Calculated properties

Hf2NiAu (P4mm, tetragonal), in the Ti2NiAu lattice
functional: r2SCAN
electron-phonon resistivity at 300 K: 13 μΩ cm

Ta3NbHf2C6 (P3m1, trigonal), in the Ta3NbTi2C6 lattice
functional: PBEsol
electron-phonon resistivity at 300 K: 16 μΩ cm

LuNiZn4 (P-6m2)
functional: PBEsol
electron-phonon resistivity at 300 K: 24 μΩ cm

Hf2CS (R3m)
functional: r2SCAN
remark: doubtful
electron-phonon resistivity at 300 K: 36 μΩ cm